* CuBaSb<sub>2</sub> [Cmcm]: r²SCAN+rVV10 shortest Cu–Sb bond length 2.63 angstrom, shortest Ba–Sb bond length 3.56 angstrom
* Sr2CaPd6PtB2 [R-3m]: r2SCAN shortest Pd–B bond length 2.14 angstrom, shortest Pd–Pt bond length 2.89 angstrom, shortest Ca–Pd bond length 3.13 angstrom, shortest Sr–Pt bond length 3.25 angstrom
* LaNiCuGa2 [P4/nmm]: r2SCAN shortest Ni–Ga bond length 2.39 angstrom, shortest Cu–Ga bond length 2.49 angstrom, shortest La–Ga bond length 3.24 angstrom
* Mn<sub>6</sub>BP [C2]: r2SCAN shortest Mn–B bond length 2.19 angstrom, shortest Mn–P bond length 2.26 angstrom